Calculated properties

Within harmonic transition-state theory on rev-vdW-DF2, the reaction Ru(EtCp)(dmpd)* + O* → Ru(cyclo[C(CHCH3)CHCHCHCH])(dmpd)* + OH* on Ru(10-11) (dmpd: 2,4-dimethylpentadienyl) (remark: this method missed its lab check on barriers) is found to have a log10 of the site-normalized forward rate constant in s⁻¹ at unit coverages, 200 °C of -1.9, a log10 of the site-normalized forward rate constant in s⁻¹ at unit coverages, 300 °C of 0.8 and a log10 of the site-normalized forward rate constant in s⁻¹ at unit coverages, 400 °C of 2.7.
the MoO(OH)* fragmentation step giving MoO* + OH* on an Mo(111) slab was studied in harmonic transition-state theory on optB88-vdW//rev-vdW-DF2 (remark: the same calculation in rev-vdW-DF2 missed its lab check on barriers; no saddle was found on the path), where its log10 of the forward rate constant in s⁻¹ at 200 °C equals 7.9, its log10 of the forward rate constant in s⁻¹ at 300 °C equals 9.1, its log10 of the forward rate constant in s⁻¹ at 400 °C equals 10.0 and its log10 of the backward rate constant in site⁻¹ s⁻¹ at 300 °C and unit coverages equals 11.8.